DFT results

| crystal | space group | system | theory | remark | result |
|---|---|---|---|---|---|
| α-cristobalite SiO2(101) with 4.9 F per nm² | - | etch step (*O)SiF3 + HF(g) + NH3(g) → *OH + NH3(g) + SiF4(g) (HF breaking the last Si-O back bond, with NH3 as the proton's relay; once the site has reacted with 2 HF), 1.63 nm² cell | r2SCAN+rVV10 | - | ΔZPE of reaction (isolated reactants to isolated products) 0.08 eV |
| θ-aluminium oxide | No. 12 | hafnium substitutional on aluminum complexed with a silicon substitutional on aluminum, charge +1, spin 1/2, on the Al site with 4 O at a mean 1.77 Å and the Al site with 6 O at a mean 1.93 Å, about Cs symmetry, nucleus: O with 3 Al at 1.78 to 1.84 Å, 3.14 Å from the atom with the most spin | DD-PBE0 on HSE06 geometries | this charge is never the stable one | isotropic part of the ¹⁷O hyperfine tensor -98.9 MHz; A_dip(¹⁷O) (A∥ = A_iso + 2A_dip) -9.83 MHz; e²qQ/h for ¹⁷O 3.52 MHz; Voronoi spin population of the atom 0.083 electrons |